Simulation summary

| compound | space group | case | theory | remark | result |
|---|---|---|---|---|---|
| Ruddlesden-Popper SnBa$_2$O$_4$ | - | +3% biaxial strain in the (001) plane | PET-OMat-S (machine-learned potential) | - | strain energy E$_s$ 15.16 meV atom⁻¹; average of the two in-plane principal stresses (tension taken as positive) 4.449 GPa |
| rocksalt SrTe | - | +2% uniaxial strain along [111], other dimensions held | DFT-r2SCAN | - | strain energy E$_s$ 1.851 meV atom⁻¹; stress along the uniaxial loading direction (positive for tension) 1.122 GPa |
| Li2PdH4 | I4/mmm | +3% biaxial strain in the (001) plane, other dimensions held | MACE-MPA-0 (machine-learned potential) | - | strain energy E$_s$ 4.695 meV atom⁻¹; average of the two in-plane principal stresses (tension taken as positive) 2.438 GPa |
| monoclinic indium gallium aluminum nitride InGa$_3$Al$_2$N$_6$ | Cm | +0.75% biaxial strain in the (001) plane | SevenNet-0 (machine-learned potential) | - | strain energy E$_s$ 1.527 meV atom⁻¹; average of the two in-plane principal stresses (tension taken as positive) 2.692 GPa |
| tetragonal potassium lanthanum tin oxide KLaSn$_2$O$_6$ | P4/mmm | +1.5% uniaxial strain along [001] | DFT-PBEsol | - | strain energy E$_s$ 2.152 meV atom⁻¹; stress along the uniaxial loading direction (positive for tension) 3.550 GPa |
| Mg7SiN6 | Ibam | -1.6% biaxial strain in the (001) plane | MACE-MPA-0+D3(BJ) (machine-learned potential) | - | strain energy E$_s$ 4.422 meV atom⁻¹; average of the two in-plane principal stresses (tension taken as positive) -4.038 GPa |
| cubic KCsTeCl$_6$ | F$\bar{4}$3m | -2% uniaxial strain along [110] | DFT-PBE | - | strain energy E$_s$ 1.001 meV atom⁻¹; stress along the uniaxial loading direction (positive for tension) -0.313 GPa |
| trigonal ordered Ga$_{0.75}$Al$_{0.25}$N | P3m1 | -0.5% biaxial strain in the (10-10) plane | PET-OMat-S (machine-learned potential) | - | strain energy E$_s$ 0.683 meV atom⁻¹; average of the two in-plane principal stresses (tension taken as positive) -1.921 GPa |
| orthorhombic intermetallic AgCuAu$_2$Sn$_2$ | Immm | +2% biaxial strain in the (010) plane | DFT-PBE | doubtful | strain energy E$_s$ 3.506 meV atom⁻¹ |
| cubic cadmium magnesium gallium oxide CdMgGa$_4$O$_8$ | F$\bar{4}$3m | -1% biaxial strain in the (001) plane | SevenNet-0 (machine-learned potential) | - | strain energy E$_s$ 1.046 meV atom⁻¹; average of the two in-plane principal stresses (tension taken as positive) -1.488 GPa |
| trigonal potassium sodium chloride K$_2$NaCl$_3$ | P$\bar{3}$m1 | -1.5% biaxial strain in the (0001) plane | DFT-PBE | - | strain energy E$_s$ 1.985 meV atom⁻¹; average of the two in-plane principal stresses (tension taken as positive) -0.481 GPa |
| GeSiO4 | Cmmm | +2.25% shear strain between [001] and [100] | DFT-r2SCAN | - | strain energy E$_s$ 3.120 meV atom⁻¹; shearing stress 5.211 GPa |
| trigonal copper indium gallium oxide Cu$_2$InGaO$_4$ | P$\bar{3}$m1 | +2.4% biaxial strain in the (0001) plane | MACE-MPA-0 (machine-learned potential) | - | strain energy E$_s$ 9.681 meV atom⁻¹; average of the two in-plane principal stresses (tension taken as positive) 4.773 GPa |
| Ga5P3As2 | R3m | -0.75% biaxial strain in the (0001) plane | DFT-PBE | - | strain energy E$_s$ 1.395 meV atom⁻¹; average of the two in-plane principal stresses (tension taken as positive) -1.278 GPa |
| Al2NP | R3m | -3% uniaxial strain along [1-100], other dimensions held | DFT-PBEsol | - | strain energy E$_s$ 7.882 meV atom⁻¹; stress along the uniaxial loading direction (positive for tension) -5.891 GPa |
| zincblende Si$_{0.5}$Ge$_{0.5}$ | - | +1.12% shear strain between [110] and [001] | GFN1-xTB (tight binding) | - | strain energy E$_s$ 0.502 meV atom⁻¹; shearing stress 0.540 GPa |